Simulation summary

hydroxylated monoclinic HfO₂(-111) surface (2.3 terminal OH/nm², 2.3 bridging OH/nm²), Hf atom (in C11H13Hf; bonded to 11 C, and to O of the surface) of the adsorbed product of the step O-H* + HfCp2Me2 → O-Hf(C5H5)2Me* + CH4, θ = 0.76 nm⁻² by PBEsol ΔSCF on r2SCAN+rVV10 geometries (remark: its lab check passed, but had no case like this; its calibration, in a metal, may not carry over; the product may have lower forms; less sure for a transition metal in a compound) → BE(Hf 4f7/2) relative to E_vac of the surface prior to adsorption (single-line experimental calibration) 20.41 eV
α-cristobalite SiO₂ (101) with silanol number α_OH = 4.9 nm⁻² (single silanols), Hf atom (bonded to 4 I, and to O of the surface) of intact adsorbed HfI4, θ = 0.61 nm⁻² by r2SCAN ΔSCF on r2SCAN+rVV10 geometries (remark: its lab check passed, but had no case like this; its calibration, in a metal, may not carry over; less sure for a transition metal in a compound) → BE(Hf 4f7/2) relative to E_vac of the surface prior to adsorption (single-line experimental calibration) 22.72 eV